## Pd7Cu (Fm-3m)
r²SCAN results
Poisson's ratio (Voigt–Reuss–Hill average): 0.380
longitudinal sound velocity v_l (polycrystalline): 4.616 km s⁻¹
polycrystalline transverse sound velocity: 2.028 km s⁻¹
Debye temperature derived from elastic moduli: 278.9 K